Computed values

r2SCAN meta-GGA gives Rb6Ba14P6SI14 (P-3) a calculated band-gap energy of 1.79 eV.
HSE06 hybrid DFT predicts that K3SmSb2 (Ibam) (remark: 4f levels left out) has a calculated band-gap energy of 1.75 eV.
r²SCAN+U gives Mn2IrO6 (P-421m) a calculated band-gap energy of 0.00 eV.
HSE06 hybrid DFT gives BaFe2O3 (I41/amd) a calculated band-gap energy of 1.81 eV.
r2SCAN meta-GGA predicts that Th2ZrNbSb2 (Immm) has a calculated band-gap energy of 0.00 eV.
r²SCAN+rVV10 predicts that Co3AsP (Fd-3m) has a calculated band-gap energy of 0.00 eV.
HSE06 hybrid DFT predicts that SiO (Cmcm) has a calculated band-gap energy of 0.69 eV.
HSE06 hybrid DFT predicts that Ca2FeGaO5 (Ima2) has a calculated band-gap energy of 3.26 eV.
r²SCAN+rVV10 predicts that SnMoN2 (P-3m1) has a calculated band-gap energy of 0.00 eV.
r²SCANh predicts that Li3Mo4O5N3 (Cmc2_1) has a calculated band-gap energy of 1.12 eV.
HSE06 hybrid DFT predicts that LiCa2CuSeS2 (R3m) has a calculated band-gap energy of 2.98 eV.
r2SCAN meta-GGA gives SrCaMnTiO6 (Pc) a calculated band-gap energy of 2.01 eV.
r2SCAN meta-GGA predicts that CeNi (Fd-3m) (no spin) has a calculated band-gap energy of 0.20 eV. As measured, CeNi (Cmcm) has a band gap of 0 eV (a metal, no gap).
r2SCAN meta-GGA predicts that Co2Ni3B2 (C2/c) has a calculated band-gap energy of 0.00 eV.
HSE06 hybrid DFT predicts that MgO has a calculated band-gap energy of 6.54 eV. In experiments on MgO (Fm-3m), the band gap is 7.77 eV (rocksalt, 300 K).
r2SCAN meta-GGA predicts that CaZrSe3 (Pnma) has a calculated band-gap energy of 0.60 eV.
r2SCAN meta-GGA gives ZrFeSb (F-43m) (without spin polarization) a calculated band-gap energy of 0.00 eV.
r²SCAN+U gives BaU2O7 (I4/mmm) a calculated band-gap energy of 2.03 eV.
HSE06 hybrid DFT gives Rb3K11(Se3)(PO4)4 (P1) a calculated band-gap energy of 1.95 eV.
r2SCAN meta-GGA gives Al2RuO6 (Pnma) a calculated band-gap energy of 0.00 eV.
DD-RSH-CAM with spin-orbit coupling predicts that InVO4 (I41/a) has a calculated band-gap energy of 4.15 eV.
r²SCAN+U gives FeInGaAlO6 (P3m1) a calculated band-gap energy of 2.09 eV.
r2SCAN meta-GGA predicts that Zr2GeO2 (Pmmn) has a calculated band-gap energy of 0.00 eV.
r²SCAN+rVV10 predicts that HfP2Se7 (C2) has a calculated band-gap energy of 1.17 eV.
r²SCAN+rVV10 predicts that Ta(CN2)N (Pm) has a calculated band-gap energy of 0.47 eV.
HSE06 hybrid DFT predicts that Ba3CdZnSc2As2O5 (I-4m2) has a calculated band-gap energy of 1.56 eV.
r2SCAN meta-GGA predicts that Zn3TiO5 (Pca2_1) has a calculated band-gap energy of 2.63 eV.
r2SCAN meta-GGA gives RuCu3Si3 (P-1) a calculated band-gap energy of 0.00 eV.
r2SCAN meta-GGA gives K3DyF6 (P-3m1) (remark: 4f levels left out) a calculated band-gap energy of 6.81 eV.
r2SCAN meta-GGA gives Cs5LuNi4O10 (I-4) a calculated band-gap energy of 1.27 eV.
DD-r²SCANH gives PON (P-6) a calculated band-gap energy of 7.81 eV.
r2SCAN meta-GGA predicts that Fe7GaAl4 (P-3m1) has a calculated band-gap energy of 0.00 eV.